Simulation summary

1. CaZnAl₃ [I4mm, no. 107]: phonons alone in r2SCAN, at 300 K electron mean free path at 300 K 21.4 nm, resistivity due to electron-phonon scattering at 300 K 10.60 μΩ cm
2. TiO [P6̄2m, no. 189]: phonons alone in PBEsol, at 300 K electron mean free path at 300 K 21.5 nm